Calculated properties

Task: estimate the PET-MAD-S 1.6 (machine-learned potential) result for Bi2In2SSeTe4 [Cm] (remark: doubtful: it includes the strain energy of another functional's geometry).
Answer: energy of mixing from In4SSeTe4 and Bi4SSeTe4 in the Cm structure 11.56 meV/atom